DFT results

## Ti3SiB in Cmcm, at 2 GPa
GGA-PBEsol results
remark: doubtful: it relaxed to a cell whose proportions differ from the given one's by over 8%
calculated electronic band gap: 0.0 eV

## monoclinic Pd3PtNi6 in Pm, Pm configuration, 18% heteroatomic pairs
r²SCAN results
length of lattice vector a: 6.335 Å
cell length b: 2.660 Å
c: 7.709 Å
mass density: 11.41 g cm⁻³
average nearest-neighbor distance ⟨d_NN⟩: 2.498 Å

## monoclinic Ba4CoNi3Ga8 in Cm
GGA-PBEsol results
atomic volume: 21 Å3/atom

## monoclinic C6H6INO in P21
LDA results
remark: doubtful: it includes the strain energy of another functional's geometry
formation energy per atom: -0.2 eV per atom